Be2TeS (I-42d, #122)
functional: a model fitted to full electron-phonon transport (PBEsol, on bands fitted to HSE06's)
maximum n-type power factor (direction-averaged, from a model fitted to full matrix elements): 30 μW/(cm K²)

sodium tetrachloroindate (NaInCl4) (C2/m, #12)
functional: a model fitted to full electron-phonon transport (PBEsol, on bands fitted to HSE06's)
maximum n-type power factor (direction-averaged, from a model fitted to full matrix elements): 1.5 μW/(cm K²)

BeHgTe2 (I-42d, #122)
functional: a model fitted to full electron-phonon transport (PBEsol, on bands fitted to HSE06's, with spin-orbit coupling)
remark: not converged
maximum n-type power factor (direction-averaged, from a model fitted to full matrix elements): 8.1 μW/(cm K²)

BeZn3Te4 (I-42m, #121), carriers: both
functional: a model fitted to full electron-phonon transport (PBEsol, on bands fitted to HSE06's, with spin-orbit coupling)
maximum n-type power factor (direction-averaged, from a model fitted to full matrix elements): 19 μW/(cm K²)
maximum p-type power factor (direction-averaged, from a model fitted to full matrix elements): 14 μW/(cm K²)